crystal	space group	case	method	vacuum work function [eV]
Zr3N2	Fddd	(013) surface	r2SCAN+rVV10	3.16
CaAcIn	P63/mmc, No. 194	(11-22) slab	GGA-PBEsol	2.87
WRh3	P63/mmc, No. 194	(20-21) slab	r²SCAN	4.94
ThSnGe	Cmcm	(021) surface	r2SCAN+rVV10	4.39
V5Ge3B	P63/mcm, No. 193	(11-22) slab	r²SCAN	4.46
Ti4Pb	I4/m, No. 87	(001) slab	r²SCAN	3.60
Zr3PbC	Pm-3m	(110) surface	r2SCAN+rVV10	3.10
Cu2SnTeS2	Cmc21, No. 36	(310) slab	r²SCAN	5.13
Fe2HfAl	Fm-3m, No. 225	(221) slab	r²SCAN	3.73
SrBi3	Pm-3m	(111) surface	r²SCAN	3.74
Sr5Rh14B10	Fmmm, No. 69	(105) slab	r²SCAN	3.21
α-VIr	Cmmm, No. 65	(110) slab	r²SCAN	4.57
HfPdGa	P-62m, No. 189	(30-32) slab	r²SCAN	4.08
Sm2Ru5Ga9	I4/mmm, No. 139	(112) slab	r²SCAN	3.49
Fe8Co2Ga	C2/m, No. 12	(101) slab	r²SCAN	3.89
PaIr3	Pm-3m	(110) surface	r²SCAN	4.00
GdNi4In	F-43m	(100) surface	r²SCAN	3.12
CuTa2Te4	C2/m, No. 12	(20-1) slab	r²SCAN	4.90
ZrVSn	I4/mmm, No. 139	(001) slab	r²SCAN	3.64
Zr2N	P42/mnm, No. 136	(211) slab	GGA-PBEsol	3.22
Ca3YPt4	I4/mmm	(104) surface	r²SCAN	2.90
Mn3FeAl4	P4/mmm, No. 123	(104) slab	r²SCAN	4.61
L10 PdCd	-	(100) slab	r²SCAN	3.98
LaNi2ZnAl4	Immm	(121) surface, no spin	r²SCAN	4.08